GGA-PBE gives CuAu₂TaSe₄ (P4̄2m) a net magnetization of 0.00 μ_B/atom.
r2SCAN+rVV10 gives BaSiC (P4/nmm) a maximum phonon frequency ω_max at the Gamma point (no NAC) of 1056 cm^-1, a ν (strongest IR line) of 242 cm^-1, a fraction of the total IR intensity in the strongest line of 68 %, an IIR of the most intense line of 1129 km/mol per formula unit and a ΣI_IR/V (all modes) of 20.70 km/mol per Å³.
r2SCAN+rVV10 predicts that Hf₂ZnN (P6₃/mmc) has a net magnetization of 0.00 μ_B/atom.
r2SCAN+rVV10 gives Pb₂InI₅ (I4/mcm) an E_f of -0.66 eV atom⁻¹.